Computed values

## HfSeTe (F-43m), (100) face, 9.7 Å thick
HSE06 hybrid DFT results
calculated lowest direct bandgap: 0.452 eV

## AgPS (Pnma), (100) face, 17.7 Å thick
HSE06 hybrid DFT results
calculated lowest direct bandgap: 1.034 eV

## NaAgIn2Te4 (I-42m), (100) face, 12.8 Å thick
HSE06 hybrid DFT results
calculated lowest direct bandgap: 1.270 eV

## CsVCl6 (C2/m), (010) face, 17.2 Å thick
HSE03 results
calculated lowest direct bandgap: 1.712 eV

## Pb2Sn2S3Se (P4mm), (110) face, 8.8 Å thick
HSE06 hybrid DFT results
calculated lowest direct bandgap: 1.093 eV

## GaAl3P3As, thin (11-20)-oriented layer, thickness ≈ 10 Å, indices referred to the ordered cell, N substituted for the outermost As
r2SCAN meta-GGA results
calculated lowest direct bandgap: 2.316 eV

## CaBi2O4 (C2/m)
HSE03 results
calculated lowest direct bandgap: 2.988 eV

## Fr2TlRhF6 (Fm-3m), (110) face, 9.8 Å thick
HSE06 hybrid DFT results
calculated lowest direct bandgap: 3.482 eV

## ordered In0.8Al0.2N (I-4m2), (100) face, 5.1 Å thick
r2SCAN meta-GGA results
remark: doubtful: the cells may differ in a second way, such as a distortion that only some of them made, so their differences needn't come from the stated change
calculated lowest direct bandgap: 0.658 eV

## BaZn2Sb2 (Pnma), (010) face, 9.0 Å thick
HSE06 hybrid DFT results
calculated lowest direct bandgap: 1.283 eV

## KHgTlTe (F-43m), (110) face, 5.7 Å thick
GW (G0W0@r²SCAN) results
remark: doubtful: the cells may differ in a second way, such as a distortion that only some of them made, so their differences needn't come from the stated change
calculated lowest direct bandgap: 2.751 eV

## strontium tungstate (SrWO4), thin (010)-oriented layer, thickness: approx. 12 Å, indexing: ordered cell
HSE06 hybrid DFT results
calculated lowest direct bandgap: 5.416 eV